DFT results

CrMoTaC (P4/nmm)
functional: r2SCAN meta-GGA
ΔH_f: -0.3 eV per atom